Simulation summary

r²SCAN gives CdZnSeTe (R3m) (+1.6% biaxial strain in the (10-10) plane) an energy relative to the unstrained cell of 3.476 meV/atom and a mean in-plane stress, positive in tension of 1.320 GPa.

r²SCAN gives monoclinic barium copper silver oxide (Ba2Cu3AgO4) (C2/m) (+1% uniaxial strain along [010]) an energy relative to the unstrained cell of 0.418 meV/atom and a uniaxial stress, positive in tension of 0.772 GPa.

PET-OMat-S (machine-learned potential) predicts that monoclinic CoAs2 (-1% uniaxial strain along [010]) has an energy relative to the unstrained cell of 1.340 meV/atom and a uniaxial stress, positive in tension of -2.647 GPa.

r²SCAN predicts that monoclinic barium tin oxide (Ba2Sn3O8) (C2/m) (-1.5% biaxial strain in the (001) plane) has an energy relative to the unstrained cell of 3.095 meV/atom and a mean in-plane stress, positive in tension of -2.062 GPa.